{"compound": "cubic carbon", "space_group": "Fd-3m", "system": "substitutional Pd dopant (PdC), charge +1, spin 1/2, about C3v symmetry, nucleus: Pd with 12 C at 1.85 to 2.56 Å, part of the defect, 1.86 Å from the atom with the most spin", "method": "DD-PBE0 on HSE06 geometries", "remark": "transition-metal guests' couplings missed their lab check; the orbital term is left out, and may be large", "anisotropic hyperfine parameter b for ¹⁰⁵Pd (A∥ = a + 2b) [MHz]": -48.8}